Computed values

Compound & System & Method & Remark & Result \\
\hline
initially bare ZrN(100), after replacing 9.5 N per nm² by 2 O each & removal of one surface atom as ZrO2(g), 0.84 nm² cell & r²SCAN+rVV10 & not checked against measurements; a rebuilt layer, which a real surface needn't reach; an upper bound; the slab may be too thin & removal energy of the most easily removed site found, with surface species providing any ligands 9.13 eV \\
AlH2(dmap) adsorbed on Ni(111) & dmap: 1-dimethylamino-2-propoxide & rev-vdW-DF2 & this method missed its lab check on binding energies; some starts fell apart, so it may be short-lived & harmonic Gibbs free energy of adsorption at 10 Pa and 200 °C -1.03 eV; harmonic Gibbs free energy of adsorption at 10 Pa and 300 °C -0.75 eV; harmonic Gibbs free energy of adsorption at 10 Pa and 400 °C -0.48 eV \\
α-cristobalite SiO$_{2}$(101) slab bearing 4.9 single silanols (≡Si-OH) per square nanometer of surface & gain peak (mostly the antisymmetric deformation of CH3 bonded to C) in the infrared difference spectrum (after less before, reacting groups only, field normal to the surface, 20 cm-1 line width) of the step O-H* + SiMe3(NEt2) → O-SiMe2(NEt2)* + CH4, 1.6 nm² supercell & r²SCAN+rVV10 & not checked against measurements; the product may have lower forms & per-cell gain in infrared absorption intensity, given as that of one equally tall line 5.4 km/mol \\
wurtzite GaN co-doped with Sr (8.33% of cation sites) and Sn (8.33% of cation sites) & unstressed single-domain crystal, disorder represented by a single Ga$_{40}$Sr$_{4}$Sn$_{4}$N$_{48}$ quasirandom cell & LDA & not checked against measurements & piezoelectric coefficient e$_{33}$ 0.83 C m⁻²; piezoelectric coefficient e$_{31}$ -0.45 C m⁻²; piezoelectric coefficient e$_{15}$ -0.38 C m⁻²; effective piezoelectric stress coefficient e$_{31}$,f of a clamped film -0.71 C m⁻² \\
one chlorine atom on free-standing single-layer hexagonal BN containing a single nitrogen vacancy & relaxed defect has inequivalent sides, one taken as the top & r²SCAN+rVV10 & barely checked against measurements & binding energy at the most stable site (relative to the free atom, positive if bound) 4.61 eV; deepest-site energy referenced to half the gas-phase Cl$_{2}$ energy, negative if favorable -3.32 eV; relative stability vs an adatom on the pristine sheet at the deepest site (negative = more stable) -3.98 eV \\
beta-gallium(III) oxide & beryllium incorporated on the gallium sublattice paired with a vacant gallium site ($\mathrm{Be_{Ga}}$–$\mathrm{Va_{Ga}}$), charge -1, spin 1/2, on the Ga site with 4 O at a mean 1.84 Å and the Ga site with 6 O at a mean 2.00 Å, about C1 symmetry, nucleus: Ga with 5 O at 1.86 to 2.05 Å, 2.72 Å from the atom with the most spin & r²SCAN on HSE06 geometries & this charge is never the stable one; the ground state is unsure & nuclear quadrupole coupling constant (NQCC) of gallium-69 17.1 MHz; site spin magnetisation (Voronoi-cell integration) 0.002 electrons \\
sinoite (disilicon dinitride oxide) & aluminum incorporated on the silicon sublattice paired with boron incorporated on the silicon sublattice ($\mathrm{Al_{Si}}$–$\mathrm{B_{Si}}$), most favourable atomic arrangement for each defect charge & HSE & the supercell may bias an open shell's anisotropy; not checked against measurements & lowest of the three principal elastic dipole components, charge -1, Fermi level pinned to the VBM (positive = lattice dilation) -2.8 eV; intermediate principal double-force moment of the defect (elastic dipole, positive = expansive), charge -1, Fermi level at the top of the valence band 0.8 eV; P$_{max}$(q = -1, E$_{F}$ = E$_{VBM}$), largest eigenvalue of the elastic dipole tensor (positive = expansion) 1.7 eV \\
Ge(001) with an overlayer of Al$_{2}$O$_{3}$ & Ge atom (bonded to 1 N at 1.92 Å and 3 Ge at 2.43 to 2.54 Å; bonded to the added N; 1.9 Å into the Ge from the interface) at a Ge dangling bond (backed by three Ge) with N in place of the Ge (charge 0; 1.1 Å into the Ge from the interface) in a stack & HSE & one small model of the interface & q_Ge (IAO, ground state) 0.34 e \\
amorphous In-Ga-Zn oxide (In:Ga:Zn = 5:1:6) & nearest metal to an H on metal at an O vacancy holding one H (charge -1; with two electrons trapped on metals) & LAK ΔSCF on r²SCAN geometries & not checked against measurements; a learned potential made the glass; most sites may ionize in a larger cell; some sites include a lasting rearrangement of the glass; most sites are probably less stable than at charge +1 & 1-standard-deviation spread of the In 3d XPS chemical shift over the 8 sites at which that atom is indium 0.25 eV \\
additional O atom in a-W$_{39}$Si$_{23}$N$_{38}$ & in one cell, at the highest saddle of the easiest endless path, with nearby atoms Si 1.78, Si 1.89, W 2.44 Å away & r²SCAN & a learned potential made the glass; no mode is imaginary here, as the unstable one also moves the host & ω$_{min}$ of the three O vibrational modes in the frozen-host approximation 310 cm-1; second-highest of the three vibrational frequencies of O in the frozen host 394 cm-1; highest of the three O vibrational frequencies with host atoms fixed 544 cm-1 \\
free-standing HfO$_{2}$ slab (parent phase: monoclinic P21/c, orientation: ($\bar{1}$11), cation layers: 6) & with 2 H2O taken up on each face, doped with 1 Al for Hf and 1 interstitial H per 44 Å² cell, dopants in the middle layers & r²SCAN on r²SCAN+rVV10 geometries & not checked against measurements & dissolution energy of aluminium from α-alumina and H$_{2}$O, with monoclinic HfO$_{2}$ as by-product 1.101 eV per Al \\
clean NiSi(010) (Pnma setting, b the shortest axis) & surface Ni atom (bonded to 4 Si, and to S of the adsorbate; 0.2 Å above the adsorbate-free surface's top heavy atom) beside intact adsorbed SO2, 0.89 nm⁻² coverage & r²SCAN+rVV10 & the thin slab distorts; the surface is metastable, as it has a lower form & min. Ni-Si bond distance 2.22 Å; maximum bond distance r$_{max}$(Ni–Si) 2.42 Å; Ni–S bond length to the adsorbate 2.30 Å \\